Simulation summary

DFT-PBEsol run on TaTi₅Co₂ [P-4m2] finished: formation energy = -0.17 eV/atom
PET-OMat-S (machine-learned potential) run on Nd₂MnIr₂ [C2/m] (remark: doubtful) finished: formation energy = -0.51 eV/atom
DFT-PBEsol run on Rb2CdGeTe4 [I-42m] finished: formation energy = -0.57 eV/atom
LAK run on Ba₄SbTe₂I [I4/mmm] finished: formation energy = -1.82 eV/atom
MACE-MPA-0 (machine-learned potential) run on Ti₃CoPd₂Ge₃ [Amm2] finished: formation energy = -0.66 eV/atom
DFT-HSE06 run on WTaCo₃Ir [R3m] finished: formation energy = 0.26 eV/atom
r2SCAN+D3(BJ) run on C₁₁H₂₄Cl₆Tl₂Te₂ [P-1] finished: formation energy = -0.31 eV/atom
PET-OMAD-S (machine-learned potential) run on In3Ga4BSb8 [P3m1] finished: formation energy = 0.06 eV/atom
DFT-HSE06 run on Cd₃ZnS₃Te [Amm2] (remark: doubtful: it includes the strain energy of another functional's geometry) finished: formation energy = -0.49 eV/atom
DFT-PBEsol run on Y₅SiS₄ [I4/m] finished: formation energy = -1.93 eV/atom
DFT-r2SCAN run on Sc₅Bi₄Se [Immm] finished: formation energy = -1.03 eV/atom
LAK run on Tl₂NbO₃F [I4mm] finished: formation energy = -2.38 eV/atom
DFT-PBEsol run on Li₇Nb₁₂N₂₄ [P-1] (remark: doubtful) finished: formation energy = -0.60 eV/atom
MACE-MPA-0 (machine-learned potential) run on Ta₄Mo₃ [C2/m] finished: formation energy = -0.17 eV/atom
DFT-PBEsol run on MgCd₂Te₃ [Imm2] finished: formation energy = -0.52 eV/atom
BEEF-vdW run on Ti₂CrIr₂NiGa₂ [P-4m2] finished: formation energy = -0.58 eV/atom
DFT-r2SCAN run on Zr2Nb4Mo2Si3Ge [C2] finished: formation energy = -0.53 eV/atom
RPA@r2SCAN run on AuPF₆ [Fm-3m] finished: formation energy = -2.02 eV/atom
DFT-r2SCAN run on Cr₂VNb₂N₅ [P1], P1 ordered phase (remark: doubtful) finished: formation energy = -1.01 eV/atom
DFT-PBEsol run on Pt4Mg3Al [I4/mmm] finished: formation energy = -0.90 eV/atom
DFT-PBEsol run on VTiTaB₃ [Imm2] finished: formation energy = -0.49 eV/atom
DFT (LDA) run on CdSn2O2Cl2 [C2/m] (remark: doubtful: it includes the strain energy of another functional's geometry) finished: formation energy = -1.44 eV/atom
DFT-PBEsol run on Cs₃KAg₂P₂ [Pm] finished: formation energy = -0.32 eV/atom
DFT-HSE06 run on Pd₃Cu₂ [R-3m] (remark: doubtful: it includes the strain energy of another functional's geometry) finished: formation energy = -0.06 eV/atom
RPA@r2SCAN run on Hf2CrAg [P4/mmm] finished: formation energy = 0.04 eV/atom
BLYP run on Ca₆SbP₅ [P31m] finished: formation energy = -1.18 eV/atom
RPA@r2SCAN run on BaBiSeS [R3m] finished: formation energy = -1.17 eV/atom
DFT-PBEsol run on PtNiGeSi [Pm] finished: formation energy = -0.55 eV/atom
DFT-PBEsol run on ScFeCo [Imma] finished: formation energy = -0.33 eV/atom
BLYP run on Co₃Cu₅ [P4mm] (remark: doubtful: it includes the strain energy of another functional's geometry) finished: formation energy = 0.14 eV/atom
DFT-r2SCAN run on NiPd₃InSn [P3m1] finished: formation energy = -0.36 eV/atom
DFT-r2SCAN run on WNi₃ [P4/mmm] finished: formation energy = 0.11 eV/atom